compound	system	method	remark	initial-state Bader charge of Ir (no core hole) [e]	Bader charge on Ir in the core-hole state, including the charge of the hole [e]
clean Ir(111)	surface Ir atom (bonded to 9 Ir, and to Mo of the adsorbate; 0.2 Å above the adsorbate-free surface's top heavy atom; one of 2 alike) beside the adsorbed product of the step MoCl4* → MoCl3* + Cl* (earlier: MoCl5 dissociates at its bond to Cl), at a coverage of 0.98/nm²	r²SCAN on r²SCAN+rVV10 geometries	the product may have lower forms	-0.23	-0.38